Formula & System & Functional & Remark & non-dissociative adsorption energy (negative if bound) [eV] \\
\hline
β-Si3N4(0001) with 6.0 OH and 6.0 NH per nm², carrying the product of Mo(cht)(CO)3 → Mo(cht)(CO)2* + CO & H2 adsorbed, 1.50 nm² cell & r2SCAN+rVV10 & not checked against measurements; the precursor's own reaction is doubtful; the slab has a lower form & -0.07 \\
bare TiN(100) & TiBr4 adsorbed on a full inhibitor layer of butanethiol (bound by BuSH → C4H9S* + ½ H2; 5.6 per nm²), less one molecule per cell,, 1.78 nm² cell & r2SCAN+rVV10 & not checked against measurements; the reference layer relaxed to a lower form & -0.49 \\
bare Cu(111) & tricarbonyl(1,3-cyclohexadiene)ruthenium adsorbed on a full inhibitor layer of pyridine (bound by pyridine → C5H4N* + ½ H2; 4.7 per nm²), less one molecule per cell,, 1.48 nm² cell & optB88-vdW//r2SCAN+rVV10 & not checked against measurements & -0.85 \\
amorphous HfO$_2$ with 6.7 OH per nm², carrying the product of O-H* + MoOF$_4$ → O-MoOF$_3$* + HF & H2 adsorbed, 1.19 nm² cell & r2SCAN+rVV10 & not checked against measurements; one patch of a glass that a learned potential made; the precursor's own reaction is doubtful & -0.08 \\